Task: estimate the PBEsol on r²SCAN+rVV10 geometries result for a short-circuited TaN(111)/Hf0.5Zr0.5O2(001)/TaN(111) capacitor with a polar Pca2_1 film and Ta-terminated electrodes (8 cation planes thick, ordered alloy, rock-salt TaN strained to the film, abrupt single-domain model, polarization relative to cubic fluorite, 1/2 O removed per outermost cation at the top interface, polarized away from the top interface) (remark: not checked against measurements; an electrode reconstructed; an electrode reconstructed in the reference capacitor).
Answer: n-type Schottky barrier shift at the top interface with respect to the stoichiometric case 0.23 eV

Q: What does LAK on r²SCAN+rVV10 geometries give for germanium-doped 2H-MoSe2 (P63/mmc) at a doping level of 6.7×10²⁰ atoms/cm³ (2.08% Se-site substitution) (layered bulk, neutral dopants in a periodic supercell, undoped r2SCAN+rVV10 lattice parameters, without SOC) (remark: not checked against measurements; the valence band edge is ill-defined)?
A: The energy of the lowest VBM-derived level in the doped crystal relative to the undoped VBM is -0.080 eV, the spectral weight (SW) of the lowest of the levels split from the top of the valence band is 80 %, the change in energy with doping of the next-to-lowest level arising from valence band edge splitting is 0.570 eV and the spectral weight of the second-lowest VBM-derived level is 18 %.

Q: What does r²SCAN+rVV10 give for the reaction W-O + NH3 → W-NH2 + H-O of one molecule with one W-O bond in WO3 with an amorphous structure (one representative site, d(W–O) = 1.93 Å, ∠W–O–W = 109°, attacked W bound to 6 O, leaving O to 2 W) (remark: barely checked against measurements; a learned potential made the glass; its cells are open ones, with large voids; probably about 0.2 eV too low, to judge by coupled cluster on molecules; the search is unsure in glasses with a metal; the attacked bond doesn't fully break)?
A: The E_TS (vs. free gas + empty glass) is 0.56 eV and the E_a (from the molecule's lowest state next to the bond) is 1.40 eV.

Q: What does PBEsol ΔSCF on r²SCAN+rVV10 geometries give for a surface Pd atom (bonded to 9 Pd, and to N and Ti of the adsorbate; 0.2 Å above the adsorbate-free surface's top heavy atom; one of 2 alike) beside the adsorbed product of the step Ti(NMe2)4 → Ti(NMe2)3* + NMe2* on Pd(111) (clean surface) (coverage 0.95 × 10¹⁴ cm⁻²) (remark: its lab check passed, but had no case like this; the product may have lower forms)?
A: The binding energy of the Pd 3d5/2 photoemission line (zero at the Fermi level, calibrated using one measured line) is 335.42 eV and the ΔBE(Pd 3d5/2) vs. the substrate peak is 0.33 eV.

Task: estimate the rev-vdW-DF2 result for Ti5Si3(0001), Si/Ti-terminated: cyclo[CH2CH2CH2CH2CH2CH]* → cyclo[CH2CH2CH2CH2CHCH]* + H* (remark: the program warned about an electronic state).
Answer: r(C···H) of the scissile bond in the transition structure 1.81 Å, ν_imag of the transition state (magnitude, slab frozen) 477 cm⁻¹, net adsorbate charge at the transition state from Bader analysis -1.06 e and ZPE correction to the forward barrier -0.19 eV

Task: estimate the HISS result for a Si dangling bond back-bonded to three C atoms near the interface of SiO2 on the polar faces of 4H-SiC (model 3) (0.6 Å into the 4H-SiC from interface 1, the Si face, (0001), of 4H-SiC against SiO2, total charge -1, reaction: Si-H + H in a bond of the channel → bare Si + H2) (remark: one path at one site in one model; the bonds that change differ from those named; the same calculation in HSE06 missed its lab check).
Answer: energy of the initial state relative to the neutral dangling bond alone, H2 in the gas and an electron at the conduction edge of 4H-SiC -1.16 eV, energy of the transition state relative to the neutral dangling bond alone, H2 in the gas and an electron at the conduction edge of 4H-SiC 0.62 eV and energy of the final state relative to the neutral dangling bond alone, H2 in the gas and an electron at the conduction edge of 4H-SiC -0.39 eV

Task: estimate the HSE06 (partly with r²SCAN force constants) + T-matrix result for Ta on Si's site in diamond cubic Si (Fd-3m) (charge -1, 2 unpaired electrons) (remark: not checked against measurements; leaves out scattering by the defect's spin or reorientation; from a small supercell, whose images affect the defect strongly).
Answer: frequency of the lowest phonon-scattering resonance, sharp or broad, determined from scattering phase shifts 2.0 THz

Q: What does r2SCAN give for a vacancy–Sc defect pair (VO–ScHf) in monoclinic HfO2 (P21/c, #14) (O site type: 4 × Hf at mean 2.20 Å, spin polarization 1 μB at q = 0 and 0 μB at q = -1, metastable minimum used for q = 0) (remark: the host also self-traps holes; such barriers missed their lab check, and real ones can be far lower)?
A: The ΔE_b for hole capture, q = -1 (classical, from potential energy curves along the configuration coordinate) is 1.59 eV and the Marcus barrier height for hole trapping at the defect with charge -1 is 1.48 eV.

Task: estimate the HSE06 result for Sr on Hf's site next to Sr on Hf's site in HfZrO4 (Pc) (polar orthorhombic phase, Hf and Zr in alternate (001) planes, charge -1, spin 1/2, about C1 symmetry, nucleus: Sr with 8 O at 2.22 to 2.70 Å, part of the defect, 2.28 Å from the atom with the most spin) (remark: this charge is never the stable one).
Answer: spin density integrated over the atom's Voronoi cell 0.025 electrons, local s-channel spin population (PAW-sphere projection) 0.009 electrons, PAW-sphere p spin population of the atom 0.015 electrons, integrated d spin density inside the atomic PAW sphere 0.017 electrons and f-projected spin magnetization within the atom's PAW sphere 0.003 electrons

Q: What does r²SCAN with HSE06 band edges give for a C-for-O substitution (CO) in tetragonal perovskite O3PbTi (at the 2c position, 2 × Ti at ⟨d⟩ = 1.97 Å)?
A: The max. stable charge state q is 6 e.

Q: What does rev-vdW-DF2 give for the reaction MoH2Cp2* + H* → MoHCp2* + H2* on Mo(110) (remark: this method missed its lab check; an adsorbate's ring lies on the surface, and has nearly left its metal; the barrier may be far too high, as the path may not begin at the reactant's lowest pose; probably too high; only an estimate, as no saddle converged)?
A: The E_a relative to separately adsorbed reactants is 2.99 eV.

Task: estimate the r²SCAN+rVV10 result for a lone Ir adatom on the dehydroxylated, siloxane-reconstructed α-quartz SiO2(0001) surface (remark: this method missed its lab check on barriers; it may desorb before it hops).
Answer: lowest hopping diffusion barrier 1.156 eV